Simulation summary

ordered In0.25Sc0.75N (P-6m2) | GGA-PBE | hole mass (harmonic mean over directions): 0.289 m_e
Mo4S4SeTe3 (Cm), (100) biaxial strain, ε = -1.6% | PBE+D3(BJ) | theoretical smallest direct gap: 0.768 eV